Calculated properties

SiTe2Se2 (P1, #1)
functional: r2SCAN+rVV10
volume: 30.4 Å³ per atom

VWC2 (P6_3/mmc, #194), without spin polarization
functional: r2SCAN
bulk modulus: 353 GPa

PbSnTe2 (Fd-3m, #227)
functional: HSE06
remark: without spin-orbit coupling
calculated band gap: 0.64 eV

Mn3Co2Ge5 (Pmmm, #47)
functional: r2SCAN
density: 7.48 g/cm³
energy above competing phases: 232 meV/atom
cohesive energy: 3.80 eV/atom
states at Fermi level: 0.39 per eV per atom

Zn3Sb2As4 (P2_1, #4)
functional: r2SCAN+rVV10
net moment: 0.00 μB per atom

Li3La8Mn2Sb3O24 (P-1, #2)
functional: r2SCAN+U
remark: the magnetic order is undecided
net moment: 0.05 μB per atom

NaIn3 (Pnma, #62), (110)-oriented surface
functional: r2SCAN
surface energy: 0.45 J/m²

ThFe2B2 (Fddd, #70), double counting: fixed, bands: pbesol, kelvin: 600
functional: PBEsol+DMFT at 600 K with a fixed double counting, paramagnetic
paramagnet's gap by DMFT: 0.0 eV
mass enhancement by DMFT: 1.23
electronic heat capacity coefficient γ by DMFT, per formula unit: 6.3 mJ/(mol K²)
paramagnet's largest lasting local moment along one axis by DMFT: 0.16 μB
largest instantaneous local moment along one axis by DMFT: 1.70 μB

MnIrB (Amm2, #38)
functional: a learned potential, on a structure that the potential relaxed and DFT didn't
volume by a learned potential, on a structure that it relaxed and DFT didn't: 11.28 Å³ per atom
formation energy by a learned potential, on a structure that it relaxed and DFT didn't: -0.257 eV per atom
energy above rivals by a learned potential, on a structure that it relaxed and DFT didn't: 94 meV per atom

BiInO3 (C2/c)
functional: r2SCAN
bulk modulus: 86 GPa

CaCoCrVSe6 (C2/m, #12)
functional: r2SCAN
density: 4.83 g/cm³
energy above competing phases: 75 meV/atom
cohesive energy: 3.97 eV/atom
states at Fermi level: 0.25 per eV per atom

Ga25Al12B36 (P-1, #2), without spin polarization
functional: r2SCAN
energy of formation: 0.05 eV per atom

Cs2In3 (I4/mmm, #139)
functional: r2SCAN+rVV10
energy of formation: -0.31 eV per atom

Mn2GaGe (P4/mmm, #123)
functional: r2SCAN
bulk modulus: 78 GPa

GeRu2O6 (Pbcn, #60)
functional: r2SCAN
density: 6.83 g/cm³
energy above competing phases: 75 meV/atom
cohesive energy: 5.05 eV/atom

SrCrO2 (P4/mmm, #123)
functional: r2SCAN+U
bulk modulus: 119 GPa

Rb2Li10Ca7B48F12 (P4/mmm, #123)
functional: HSE06
calculated band gap: 0.40 eV

SrTiO2(TeO3) (P2_1/c, #14)
functional: r2SCAN
energy of formation: -2.52 eV per atom

V4SiAs4 (P4/mmm, #123)
functional: r2SCAN+rVV10
density: 5.96 g/cm³
energy above competing phases: 389 meV/atom
cohesive energy: 4.31 eV/atom
states at Fermi level: 0.47 per eV per atom

AgFeSeO4 (Imma)
functional: r2SCAN+U+rVV10
net moment: 0.00 μB per atom

La2Be2GeSi (P-6m2)
functional: r2SCAN
net moment: 0.19 μB per atom

MgMo3O6 (Pc, #7)
functional: r2SCAN+U
energy of formation: -2.13 eV per atom

Mg2MnRuN4 (I-4m2, #119)
functional: r2SCAN
calculated band gap: 0.00 eV

Mo2AlGe3 (P1)
functional: r2SCAN
density: 8.09 g/cm³
energy above competing phases: 16 meV/atom
cohesive energy: 4.60 eV/atom
states at Fermi level: 0.31 per eV per atom